DFT results

formula & symmetry & system & functional & result \\
\hline
HfMgZnZr & P4mm, no. 99 & point defect Ta$_{\mathrm{Hf}}$, substitution level 1/8 & GGA-PBEsol & electronic density of states near the Fermi level (within about 0.4 eV) 0.726 states/eV per atom \\
Mg4CuIn & C2/c & - & HSE & electronic density of states near the Fermi level (within about 0.4 eV) 0.318 states/eV per atom \\
Al$_{2}$C$_{2}$CrHf$_{3}$ & P3m1, no. 156 & - & r²SCAN & electronic density of states near the Fermi level (within about 0.4 eV) 0.342 states/eV per atom; spin polarisation near the Fermi level 12.58 %; max. atomic spin moment m$_{s}$ 2.133 μB \\
Ni5Si3 & P63/mcm & V substituting for Ni (8-fold site), 1 in 20 & r²SCAN & electronic density of states near the Fermi level (within about 0.4 eV) 0.369 states/eV per atom \\
B$_{2}$CaNi$_{7}$Sr$_{2}$ & C2/m, no. 12 & point defect Pt$_{\mathrm{Ni}}$ (6-fold site), substitution level 1/21 & HSE & electronic density of states near the Fermi level (within about 0.4 eV) 0.229 states/eV per atom \\
Ti5C3Si2 & R-3m & W substituting for Ti (site 1 of 3), 1 in 20 & r²SCAN & electronic density of states near the Fermi level (within about 0.4 eV) 0.348 states/eV per atom \\
Al$_{4}$Co$_{2}$PtRu & R$\bar{3}$m, no. 166 & neutral point defect Al$_{\mathrm{Pt}}$, periodic cell with 32 atoms & r²SCAN & electronic density of states near the Fermi level (within about 0.4 eV) 0.375 states/eV per atom \\
AgAlBaGe$_{2}$ & I$\bar{4}$m2, no. 119 & neutral point defect Al$_{\mathrm{Ag}}$, periodic cell with 25 atoms & MGGAC & electronic density of states near the Fermi level (within about 0.4 eV) 0.307 states/eV per atom \\
Ga$_{3}$LaNi & I4mm, no. 107 & point defect Zn$_{\mathrm{Ga}}$ (6-fold site), substitution level 1/15 & GGA-PBEsol & electronic density of states near the Fermi level (within about 0.4 eV) 0.529 states/eV per atom \\
AuC$_{3}$V$_{4}$ & P6$_{3}$/mmc, no. 194 & point defect Ga$_{\mathrm{Au}}$, 25% Ga doping & r²SCAN & electronic density of states near the Fermi level (within about 0.4 eV) 0.518 states/eV per atom \\
Al$_{3}$Co$_{2}$Ti & P4/mmm, no. 123 & - & HSE & electronic density of states near the Fermi level (within about 0.4 eV) 0.348 states/eV per atom \\
Cu$_{2}$MgPd$_{9}$ & P4/mmm, no. 123 & point defect Ag$_{\mathrm{Cu}}$, substitution level 1/8 & MS1 & electronic density of states near the Fermi level (within about 0.4 eV) 0.858 states/eV per atom \\